Computed values

Crystal & Symmetry & Theory & Calculated lowest direct G₀W₀ quasiparticle gap including SOC [eV] & Calculated direct QP gap minus fundamental QP gap (G_0W_0, SOC included) [eV] \\
\hline
KAlTe$_{2}$ & I4/mcm & G0W0 from r2SCAN (with r2SCAN's spin-orbit coupling added) & 3.12 & 0.20 \\
Na$_{2}$SnP$_{2}$ & Cmc2$_{1}$ & G0W0 from r2SCAN (with r2SCAN's spin-orbit coupling added) & 1.10 & 0.00 \\
monoclinic zinc tungsten oxide & - & G0W0 from r2SCAN (with r2SCAN's spin-orbit coupling added) & 4.51 & 0.00 \\
potassium hexafluoroaurate(V) & R$\bar{3}$ & G0W0 from r2SCAN (with r2SCAN's spin-orbit coupling added) & 6.34 & 0.05 \\
CaHgO2 & R-3m & G0W0 from r2SCAN (with r2SCAN's spin-orbit coupling added) & 4.72 & 0.47 \\
PbTeO3 & P21/c & G0W0 from r2SCAN (with r2SCAN's spin-orbit coupling added) & 4.11 & 0.01 \\
CsGeIO$_{6}$ & P312 & G0W0 from r2SCAN (with r2SCAN's spin-orbit coupling added) & 5.76 & 0.13 \\
rubidium magnesium triiodide & P6$_{3}$/mmc & G0W0 from r2SCAN (with r2SCAN's spin-orbit coupling added) & 5.26 & 0.15 \\
Si$_{6}$IBr$_{2}$ & C2/m & G0W0 from r2SCAN (with r2SCAN's spin-orbit coupling added) & 2.39 & 0.51 \\
K$_{4}$B$_{5}$N$_{5}$F$_{4}$ & Pc & G0W0 from r2SCAN & 7.12 & 0.02 \\
PbBO2F & P21 & G0W0 from r2SCAN (with r2SCAN's spin-orbit coupling added) & 6.24 & 0.61 \\
Li2HgSCl2 & Cmc21 & G0W0 from r2SCAN (with r2SCAN's spin-orbit coupling added) & 5.78 & 0.03 \\
Ca$_{2}$VN$_{3}$ & P$\bar{1}$ & G0W0 from r2SCAN (without spin-orbit coupling, for such light atoms) & 2.70 & 0.10 \\
elpasolite Cs2NaBiF6 & Fm-3m & G0W0 from r2SCAN (with r2SCAN's spin-orbit coupling added) & 7.57 & 0.36 \\
RbAuO$_{2}$ & Cmcm & G0W0 from r2SCAN (with r2SCAN's spin-orbit coupling added) & 4.57 & 0.46 \\
aurous sulfide & Pn$\bar{3}$m & G0W0 from r2SCAN (with r2SCAN's spin-orbit coupling added) & 2.78 & 0.00 \\